{"compound": "an O vacancy near the interface of SiO2 on Si(110)", "system": "4.3 Å into the amorphous SiO2 from interface 1, at a site bonded to 2 Si", "method": "HISS", "remark": "one site in one model; shallow levels aren't counted", "charge state of lowest formation energy over the whole Si band gap [e]": 0.00}
{"compound": "O_i near the interfaces of Hf0.5Zr0.5O2 with a SiO2 interlayer on Si(001)", "system": "0.6 Å into the Si from interface 1, the upper (001) face of Si against SiO2, bonded to 2 Si at charge 0", "method": "HISS", "remark": "one site in one model; shallow levels aren't counted; the defect moves or rebonds away from this site", "charge state of lowest formation energy over the whole Si band gap [e]": 0.00}
{"compound": "dangling bond on twofold Si-coordinated N with H added near the Si3N4/Si(001) interface", "system": "at a depth of 0.6 Å in the Si from interface 1", "method": "HISS", "remark": "one site in one model; shallow levels aren't counted; a lower structure may be missing", "charge state of lowest formation energy over the whole Si band gap [e]": 0.00}